Crystal  Space group  Functional  Voigt–Reuss–Hill shear modulus [GPa]  Modulus of elasticity (Hill average) [GPa]  ω_max(Γ) of the simulation cell [cm^-1]  Mixing energy relative to AcCdPO and AcCdAsO in the P4/nmm structure [meV per atom]  Poisson's ratio (Voigt–Reuss–Hill average)  Polycrystalline longitudinal sound velocity [km/s]
Cd4Ac4AsP3O4  I4mm  SevenNet-0 (machine-learned potential)  30.06  79.74  495.6  3.468  0.327  3.919